DFT results

Within GGA-PBEsol, the (10-10) surface of trigonal CsTlI2 (cesium thallium iodide) (space group P-3m1) (d_slab = 4.5 Å) is found to have a valence band maximum below the vacuum level of 5.44 eV.
The (11-20) surface of rhombohedral Ba2PCl (space group R-3m) (d_slab = 6.8 Å) was studied in LDA, where its valence band maximum below the vacuum level equals 3.13 eV.